| Formula | Symmetry | Functional | Result |
|---|---|---|---|
| orthorhombic La₄OS₄Cl₂ | Cmc2₁, No. 36 | r2SCAN | mean electron mass 2.80 m_e |
| triclinic RbCuScBr₆ | P1, No. 1 | r2SCAN+rVV10 | net moment 0.00 μB/atom |
| HgGaF6 | P-1 | r2SCAN | mean electron mass 4.00 m_e |
| Y6Si2Te3Se | C2/m | r2SCAN+rVV10 | field gradient Vzz (Si) 0.24 ×10²¹ V/m²; field gradient's asymmetry (Si) 0.14; field gradient Vzz (Se) -1.23 ×10²¹ V/m²; field gradient's asymmetry (Se) 0.77 |
| Nb3Mn3Ge2Si | P-62m | r2SCAN | field gradient Vzz (Nb) -3.43 ×10²¹ V/m²; field gradient's asymmetry (Nb) 0.69; quadrupole coupling size (Nb) 26.6 MHz; highest NQR line (Nb) 4.26 MHz; field gradient Vzz (Mn) 1.41 ×10²¹ V/m²; field gradient's asymmetry (Mn) 0.64 |
| monoclinic Ca₃Ag₇Ga₄ | C2/m, No. 12 | r2SCAN | interband ε2 (3 eV) 6.4; interband ε2 (5 eV) 4.7 |
| monoclinic LiCrAmF₆ | P2₁/c, No. 14 | HSE06 | calculated band gap 0.46 eV |
| orthorhombic Pd₃BiP | Imma, No. 74 | r2SCAN | mean interband ε2 from 800 to 2500 nm 25 |
| triclinic MnC₁₂N₄H₈Se₂Cl₂ | P1̄, No. 2 | r2SCAN+rVV10 | hole mass (along a) 2.5 m_e |
| monoclinic Ti₉In₃O₂ | C2, No. 5 | r2SCAN | resistivity times mean free path along worst axis 79.3 ×10⁻¹⁶ Ω m² |
| trigonal LaScNpO₆ | P3̄1c, No. 163 | r2SCAN+U | other spins edge below the valence band top 0.17 eV; other spins edge above the conduction band bottom 0.13 eV |
| Sc4GeAs2P | P2/m | r2SCAN | unscreened plasma energy of free electrons 3.25 eV; least unscreened plasma energy over polarisations 2.93 eV; lowest plasmon 17.16 eV; sunlight absorbed by an opaque piece 55 %; daylight through a 10 nm film 39 %; width of hyperbolic range 0.00 eV |